Crystal  Space group  Case  Theory  Remark  Result
α-Al₂O₃  -  N dopant on an O site, q = +5, N relaxed into a vacancy–N_i-like complex, phonon–electron scattering omitted, n_def = 1 × 10^20 cm^-3  PBEsol (partly with r2SCAN force constants) + T-matrix and Boltzmann transport  the same calculation in r2SCAN missed its lab check on dopants that give free carriers; the defect's scattering is probably a little low  κ_lat perpendicular to c at 300 K 23.5 W m⁻¹ K⁻¹; κ_ph(300 K) along c 23.4 W m⁻¹ K⁻¹
diamond cubic Si  Fd-3m  Pb substitutional, neutral point defects, number density 1·10²⁰ cm⁻³  r2SCAN + T-matrix and Boltzmann transport  this method missed its lab check  lattice thermal conductivity κ_L at 300 K in the mass-only approximation for defect scattering 57.5 W m⁻¹ K⁻¹; κ_lat at 300 K with the defect modeled as a pure force-constant perturbation 134 W m⁻¹ K⁻¹
4H-SiC  P63mc  Nb on C's site, 4H polytype, quasi-cubic (k) C site, charge +1, Nb relaxed off the site, no free-carrier scattering, 1e20 defects/cm³  PBEsol (partly with r2SCAN force constants) + T-matrix and Boltzmann transport  the same calculation in r2SCAN missed its lab check on dopants that give free carriers; the defect's scattering is probably a little low; from a small supercell, whose images affect the defect strongly  κ_lat perpendicular to c at 300 K 126 W m⁻¹ K⁻¹; κ_ph(300 K) along c 119 W m⁻¹ K⁻¹
C  Fd-3m  interstitial Li, charge -1, no free-carrier scattering, 1e20 defects/cm³  r2SCAN + T-matrix and Boltzmann transport  this method missed its lab check on dopants that give free carriers  lattice thermal conductivity κ_L at 300 K with the defect modeled as a massless force-constant perturbation 897 W m⁻¹ K⁻¹
ZnInGaO4  R3m  Fe on Zn's site, ordered model, charge +1, 5 unpaired electrons, no free-carrier scattering, averaged over directions  HSE06 (partly with r2SCAN force constants) + T-matrix and Boltzmann transport  the same calculation in r2SCAN missed its lab check on dopants that give free carriers; the defect's scattering is probably a little low; leaves out scattering by the defect's spin or reorientation; the real, disordered material conducts heat much less well  lattice contribution to the thermal conductivity at 300 K with 1 × 10¹⁷ defects per cm³ 25.4 W m⁻¹ K⁻¹; phononic thermal conductivity at 300 K with 1 × 10¹⁸ defects per cubic centimeter 25.4 W m⁻¹ K⁻¹; 300 K lattice thermal conductivity at a defect density of 1E19 cm-3 25.3 W m⁻¹ K⁻¹; phonon thermal conductivity at 300 K and a defect density of 1 × 10²⁰ cm⁻³ 24.3 W m⁻¹ K⁻¹; lattice thermal conductivity at 300 K for a defect concentration of 1 × 10²¹ cm⁻³ 19.4 W m⁻¹ K⁻¹
w-AlN  -  K dopant on an Al site, direction-averaged, defect charge -2, carrier-phonon scattering not included  r2SCAN + T-matrix and Boltzmann transport  this method missed its lab check on dopants that give free carriers; the defect's scattering is probably a little low  lattice contribution to the thermal conductivity at 300 K with 1 × 10¹⁷ defects per cm³ 343 W m⁻¹ K⁻¹; phononic thermal conductivity at 300 K with 1 × 10¹⁸ defects per cubic centimeter 328 W m⁻¹ K⁻¹; 300 K lattice thermal conductivity at a defect density of 1E19 cm-3 258 W m⁻¹ K⁻¹; phonon thermal conductivity at 300 K and a defect density of 1 × 10²⁰ cm⁻³ 123 W m⁻¹ K⁻¹; lattice thermal conductivity at 300 K for a defect concentration of 1 × 10²¹ cm⁻³ 38.5 W m⁻¹ K⁻¹
monoclinic Ga₂O₃  -  Ta dopant on a Ga site, octahedral Ga site, +2 charge state, free-carrier scattering neglected, defect concentration 1×10²⁰ cm⁻³, directionally averaged  r2SCAN + T-matrix and Boltzmann transport  this method missed its lab check on dopants that give free carriers; the defect's scattering is probably a little low  κ_ph at 300 K for a 20 nm phonon-boundary scattering length 5.06 W m⁻¹ K⁻¹; κ_ph at 300 K for a 100 nm phonon-boundary scattering length 7.54 W m⁻¹ K⁻¹; κ_ph at 300 K for a 1000 nm phonon-boundary scattering length 11.0 W m⁻¹ K⁻¹
zinc-blende BP  F-43m  interstitial N, charge +1, no free-carrier scattering, 1e20 defects/cm³  r2SCAN + T-matrix and Boltzmann transport  this method missed its lab check on dopants that give free carriers  lattice thermal conductivity κ_L at 300 K with the defect modeled as a massless force-constant perturbation 206 W m⁻¹ K⁻¹
BN  F-43m  Zr on B's site, charge +1, no free-carrier scattering  r2SCAN + T-matrix and Boltzmann transport  this method missed its lab check on dopants that give free carriers; the defect's scattering is probably a little low  lattice contribution to the thermal conductivity at 300 K with 1 × 10¹⁷ defects per cm³ 808 W m⁻¹ K⁻¹; phononic thermal conductivity at 300 K with 1 × 10¹⁸ defects per cubic centimeter 772 W m⁻¹ K⁻¹; 300 K lattice thermal conductivity at a defect density of 1E19 cm-3 614 W m⁻¹ K⁻¹; phonon thermal conductivity at 300 K and a defect density of 1 × 10²⁰ cm⁻³ 270 W m⁻¹ K⁻¹; lattice thermal conductivity at 300 K for a defect concentration of 1 × 10²¹ cm⁻³ 65.7 W m⁻¹ K⁻¹
wurtzite GaN  -  H dopant on a N site, q = 0, H displaced into an interstitial–vacancy-like geometry, isotropic average  HSE06 (partly with r2SCAN force constants) + T-matrix and Boltzmann transport  the same calculation in r2SCAN missed its lab check; from a small supercell, whose images affect the defect strongly  lattice contribution to the thermal conductivity at 300 K with 1 × 10¹⁷ defects per cm³ 238 W m⁻¹ K⁻¹; phononic thermal conductivity at 300 K with 1 × 10¹⁸ defects per cubic centimeter 230 W m⁻¹ K⁻¹; 300 K lattice thermal conductivity at a defect density of 1E19 cm-3 184 W m⁻¹ K⁻¹; phonon thermal conductivity at 300 K and a defect density of 1 × 10²⁰ cm⁻³ 84.4 W m⁻¹ K⁻¹
zincblende GaAs  -  Al at an interstitial site, +1 charge state, 1 × 10²⁰ defects per cm³, excluding phonon scattering by free carriers  PBEsol (partly with r2SCAN force constants) + T-matrix and Boltzmann transport  the same calculation in r2SCAN missed its lab check on dopants that give free carriers; the defect's scattering is probably a little low  lattice thermal conductivity κ_L at 300 K with the defect modeled as a massless force-constant perturbation 20.8 W m⁻¹ K⁻¹
zincblende InP  F-43m  Zr dopant on an In site, +1 charge state, 1 × 10²⁰ defects per cm³, excluding phonon scattering by free carriers  PBEsol (partly with r2SCAN force constants) + T-matrix and Boltzmann transport  the same calculation in r2SCAN missed its lab check on dopants that give free carriers  lattice thermal conductivity κ_L at 300 K in the mass-only approximation for defect scattering 45.0 W m⁻¹ K⁻¹
zincblende AlAs  F-43m  B at an interstitial site, q = +1, no scattering by free electrons or holes  r2SCAN + T-matrix and Boltzmann transport  this method missed its lab check on dopants that give free carriers; the defect's scattering is probably a little low  lattice contribution to the thermal conductivity at 300 K with 1 × 10¹⁷ defects per cm³ 99.9 W m⁻¹ K⁻¹; phononic thermal conductivity at 300 K with 1 × 10¹⁸ defects per cubic centimeter 95.0 W m⁻¹ K⁻¹; 300 K lattice thermal conductivity at a defect density of 1E19 cm-3 71.3 W m⁻¹ K⁻¹; phonon thermal conductivity at 300 K and a defect density of 1 × 10²⁰ cm⁻³ 32.0 W m⁻¹ K⁻¹; lattice thermal conductivity at 300 K for a defect concentration of 1 × 10²¹ cm⁻³ 11.1 W m⁻¹ K⁻¹
diamond-cubic Ge  Fd-3m  Pb substitutional, neutral point defects, number density 1·10²⁰ cm⁻³  HSE06 (partly with r2SCAN force constants) + T-matrix and Boltzmann transport  the same calculation in r2SCAN missed its lab check  κ_ph at 300 K for a 20 nm phonon-boundary scattering length 7.00 W m⁻¹ K⁻¹; κ_ph at 300 K for a 100 nm phonon-boundary scattering length 13.4 W m⁻¹ K⁻¹; κ_ph at 300 K for a 1000 nm phonon-boundary scattering length 21.6 W m⁻¹ K⁻¹
zincblende GeSi  -  Pt dopant on a Ge site, ordered cell, neutral defect density 1e20 cm⁻³  r2SCAN + T-matrix and Boltzmann transport  this method missed its lab check; rough, as its electronic state depends on the k-points; the real, disordered material conducts heat much less well; rough, as an atom is too loosely held to be harmonic  κ_ph at 300 K for a 20 nm phonon-boundary scattering length 6.95 W m⁻¹ K⁻¹; κ_ph at 300 K for a 100 nm phonon-boundary scattering length 12.4 W m⁻¹ K⁻¹; κ_ph at 300 K for a 1000 nm phonon-boundary scattering length 16.2 W m⁻¹ K⁻¹
bixbyite In₂O₃  -  Mg at an interstitial site, q = +2, no scattering by free electrons or holes  HSE06 (partly with r2SCAN force constants) + T-matrix and Boltzmann transport  the same calculation in r2SCAN missed its lab check on dopants that give free carriers; the defect's scattering is probably a little low  lattice contribution to the thermal conductivity at 300 K with 1 × 10¹⁷ defects per cm³ 12.8 W m⁻¹ K⁻¹; phononic thermal conductivity at 300 K with 1 × 10¹⁸ defects per cubic centimeter 12.7 W m⁻¹ K⁻¹; 300 K lattice thermal conductivity at a defect density of 1E19 cm-3 12.5 W m⁻¹ K⁻¹; phonon thermal conductivity at 300 K and a defect density of 1 × 10²⁰ cm⁻³ 10.9 W m⁻¹ K⁻¹; lattice thermal conductivity at 300 K for a defect concentration of 1 × 10²¹ cm⁻³ 7.11 W m⁻¹ K⁻¹
cubic BAs  F-43m  Ti dopant on a B site, charge-neutral, 1 unpaired spin, Ti relaxed off-center to an interstitial-like position next to a vacancy, 1 × 10²⁰ defects per cm³  HSE06 (partly with r2SCAN force constants) + T-matrix and Boltzmann transport  the same calculation in r2SCAN missed its lab check; leaves out scattering by the defect's spin or reorientation; rough, as its electronic state depends on the k-points  κ_ph at 300 K for a 20 nm phonon-boundary scattering length 13.7 W m⁻¹ K⁻¹; κ_ph at 300 K for a 100 nm phonon-boundary scattering length 25.2 W m⁻¹ K⁻¹; κ_ph at 300 K for a 1000 nm phonon-boundary scattering length 37.7 W m⁻¹ K⁻¹
monoclinic HfO₂  -  Y dopant on a Hf site, defect charge -1, conc. 1E20 cm-3, w/o free-carrier scattering, directional avg.  r2SCAN + T-matrix and Boltzmann transport  this method missed its lab check on dopants that give free carriers; the defect's scattering is probably a little low; the host's anharmonic force constants fit less well than usual  κ_lat at 300 K with the defect modeled as a pure force-constant perturbation 12.5 W m⁻¹ K⁻¹